Computed values

We ran r²SCAN on UFeRh2 (Fm-3m) and found that its ρ is 12.52 g/cm3, its energy relative to competing phases is 216 meV/atom, its cohesive energy E_c is 5.55 eV per atom and its total density of states (TDOS) at E_F is 0.96 per eV per atom. We ran GGA-PBEsol on orthorhombic MgNiIn (Fddd, #70) and found that its ρ is 6.46 g/cm3, its energy relative to competing phases is -41 meV/atom and its total density of states (TDOS) at E_F is 0.27 per eV per atom.